Simulation summary

[HISS + one-dimensional multiphonon theory with HSE06 coupling] diamond cubic Si (Fd-3m), Bi on Si's site next to S on Si's site, net spin 0 μB at charge +1 and 1 μB at charge 0 (remark: it has rearranged away from the named sites; from an extrapolated curve; other routes probably dominate; such values missed their lab check badly, and real capture can be far faster): direct nonradiative multiphonon electron capture cross section at T = 300 K, initial charge state +1 = 2.2e-14 cm²
[HSE] monoclinic zirconium oxide (P21/c), pair made of Nb at the Zr position and an O-site vacancy, charge +2, spin 1/2, on the O site with 3 Zr at a mean 2.09 Å, about C1 symmetry, nucleus: O with 1 Nb at 2.00 Å and 3 Zr at 2.19 to 2.32 Å, 2.0 Å from the atom with the most spin: ¹⁷O A-tensor eigenvalue of smallest magnitude = -0.20 MHz, intermediate-magnitude principal value of the ¹⁷O hyperfine tensor = -0.41 MHz, ¹⁷O principal hyperfine coupling constant (largest in magnitude) = -14.6 MHz, core-polarisation term of the isotropic ¹⁷O HFCC = 1.91 MHz
[rev-vdW-DF2] clean Ta-terminated θ-TaN(0001), ordered monolayer of the carboxylic acid C13H26O2 (R-COOH → RCOO* + ½ H2, R = dodecyl), 3.84 molecules per nm², 2 per cell (remark: this kind of calculation missed its lab check; such tilts were far too large; a carboxylate has bent over, and binds through its carbon too): mean chain tilt from the substrate normal = 47 degrees
[ωB97M-V/SMD//B3LYP-D4] second transition state in the aqueous cleavage of the Si-As bond of SiH2(OH)-AsH2 (a cluster model of arsenic-doped silicon) by HF2⁻ with NH4⁺, 3 further explicit waters, etchant at 1 mol/L, its parts already together, associative path; at this point: Si-As breaks and H transfer: Wiberg bond order (WBO) of the silicon–arsenic bond to the leaving group = 0.39, net atomic charge of the silicon centre from intrinsic atomic orbitals = 1.31 e, intrinsic atomic orbital (IAO) charge of the departing arsenic = -0.25 e